Computed values

| Crystal | Case | Method | Remark | AIM charge of Ar [e] | Estimated partial volume per Ar atom [Å^3] | max. displacement u$_{max}$ of the host atoms (reached by Ta) [Å] |
|---|---|---|---|---|---|---|
| an extra Ar atom in amorphous TaN | in one cell, at the most stable site, with nearby atoms N 2.69, N 2.74, N 2.74, N 2.75, N 2.78, N 2.80, Ta 2.93, Ta 2.94, Ta 2.98, N 3.09, Ta 3.09, Ta 3.10, Ta 3.13, Ta 3.35, Ta 3.36, Ta 3.42 Å away | DFT-r2SCAN | a most stable site has a host atom moved to another place, and a lower one may have been missed; a learned potential made the glass | -0.12 | 16.4 | 3.21 |